Formula & Space group & System & Functional & Result & measured \\
\hline
tetragonal NaMo₄O₆ & P4/mbm & non-spin-polarized & r2SCAN & formation energy -1.88 eV/atom & - \\
orthorhombic Ti₂Mn₂FeAl(201) & Cmcm & - & r2SCAN & surface energy 2.04 J/m2 & - \\
TeO3 & Pm-3m & no spin & r2SCAN & density 5.46 g/cm³; cohesive energy 3.44 eV/atom; states at Fermi level 0.239 per eV per atom & TeO3 (R-3c): density = 5.08 g/cm³ (288 to 298 K) \\
monoclinic Sc₂Ge₂Te₅ & C2/m & - & r2SCAN+rVV10 & formation energy -0.78 eV/atom & - \\
orthorhombic Co₂NiPt & Ama2 & - & r2SCAN & bulk modulus 228 GPa & - \\
orthorhombic K₂ZnSi & Cmcm & - & r2SCAN & magnetic moment 0.00 μB/atom & - \\
orthorhombic BaZnPtTe₃ & Pnma & - & r2SCAN & formation energy -0.91 eV/atom & - \\
monoclinic La₂ThFe₃Co₁₀Ni₂ & C2 & - & r2SCAN & volume 14.7 Å³/atom & - \\
triclinic V₂WO₇ & P1̄ & - & r2SCAN+U+rVV10 & largest atomic moment 0.94 μB; magnetisation 0.22 T; lead of parallel spins over the best other order 1 meV per magnetic atom & - \\
ZnNi2GeO5 & Imma & - & r2SCAN+U & magnetic moment 0.11 μB/atom & - \\
rhombohedral Li₃S₂ & R3̄ & - & HSE06 & theoretical band gap 2.87 eV & - \\
monoclinic Ga₇B₃ & C2/m & - & r2SCAN & formation energy 0.08 eV/atom & - \\